First-principles data

B3LYP-D4/C-PCM with 12 explicit outer waters predicts that the [Cu(C5H7NO4)(H2O)]⁻ anion in water (T-shaped, singlet, ligand bound by 1 amine N and 1 carboxyl O; ligand, in any protonation state: L-glutamate) has a mean bond length from Cu to the ligand's amine N of 1.948 Å, a mean bond length from Cu to the ligand's carboxyl O of 2.497 Å, a mean bond length from Cu to water of 1.938 Å, a number of hydrogen bonds donated to the outer waters of 3 and a number of hydrogen bonds accepted from the outer waters of 9.

B3LYP-D4/C-PCM with 12 explicit outer waters predicts that aqueous [Cu(C3H5NO2S)(H2O)]⁻ (T-shaped, singlet, ligand bound by 1 amine N and 1 thiol S; ligand, in any protonation state: L-cysteinate) has a mean bond length from Cu to the ligand's amine N of 2.057 Å, a mean bond length from Cu to the ligand's thiol S of 2.316 Å, a mean bond length from Cu to water of 2.041 Å, a number of hydrogen bonds donated to the outer waters of 3 and a number of hydrogen bonds accepted from the outer waters of 8.